Computed values

We ran MACE-MPA-0 (machine-learned potential) on rhombohedral Hf₂ZnHgO₆ (hafnium zinc mercury oxide) in R3 and found that its E_f is -2.53 eV atom⁻¹.
We ran WC on a (0001)-cut slab of Fe₃Ni₂ intermetallic (film thickness ~8 Å, {111}-oriented with respect to the parent cubic axes) and found that its electronic density of states near the Fermi level (within about 0.2 eV) is 1.350 states/eV per atom, its electron spin polarization in an energy window around E_F is -66.90 % and its highest spin moment of any atom is 3.033 μB.
We ran DFT-LDA on a (112̄0)-oriented surface of hexagonal VNbN₂ (vanadium niobium nitride) in P6̄m2 (8.5 Å slab) and found that its electronic density of states near the Fermi level (within about 0.2 eV) is 0.516 states/eV per atom, its electron spin polarization in an energy window around E_F is -4.21 % and its highest spin moment of any atom is 0.781 μB.
We ran DFT (PBEsol) on a neutral O vacancy defect in periclase (MgO) (Mg-rich limit, 54-atom supercell) and found that its E_form is 1.25 eV.
We ran HSE06 hybrid DFT on a (112̄0)-oriented surface of hexagonal Na₃LiS₄ (sodium lithium sulfide) in P6̄m2 (10.8 Å slab) and found that its calculated E_g is 2.27 eV.
We ran DFT (PBEsol) on orthorhombic Zr₂SiGe in Pmn2₁ and found that its electronic density of states near the Fermi level (within about 0.4 eV) is 0.303 states/eV per atom.
When the (001) surface of RuO2 in Pa-3 (9.6 Å film) is calculated with RPBE, the electron work function is 4.77 eV. Measurements on RuO2 (tetragonal, P42/mnm) find a work function of 5.2 eV.
We ran r2SCAN meta-GGA on the (001) surface of Ta3Ge4Si2 in C222 (6.7 Å film) and found that its electron work function is 4.26 eV.